Au1 Pr1 Sn1 (No. 194) | r2SCAN | spectral width of the hyperbolic regime 0.00 eV | mean ε2 over 800–2500 nm (interband only, no Drude term) 34
Ba1 Pt2 Si1 (No. 62) | r2SCAN | spectral width of the hyperbolic regime 0.00 eV | mean ε2 over 800–2500 nm (interband only, no Drude term) 26
Al11 La5 Ni6 (No. 65) | r2SCAN | spectral width of the hyperbolic regime 0.00 eV | mean ε2 over 800–2500 nm (interband only, no Drude term) 42
BiPdSe (P3m1) | r2SCAN | spectral width of the hyperbolic regime 0.00 eV | mean ε2 over 800–2500 nm (interband only, no Drude term) 29
ordered Mg₀.₅Zn₀.₅Ga (No. 63) | r2SCAN | spectral width of the hyperbolic regime 0.00 eV | mean ε2 over 800–2500 nm (interband only, no Drude term) 48
Zr6PdIn (I4/mmm) | r2SCAN | spectral width of the hyperbolic regime 0.00 eV | mean ε2 over 800–2500 nm (interband only, no Drude term) 51
Ge1 Ni1 Sr1 (No. 12) | r2SCAN | spectral width of the hyperbolic regime 0.00 eV | mean ε2 over 800–2500 nm (interband only, no Drude term) 24
ZrTi2O (Cmmm) | r2SCAN | spectral width of the hyperbolic regime 0.00 eV | mean ε2 over 800–2500 nm (interband only, no Drude term) 29